Computed values

formula	space group	method	energy of formation [eV/atom]
Ni2Cu2InSn	I4mm	MACE-MPA-0 (machine-learned potential)	-0.08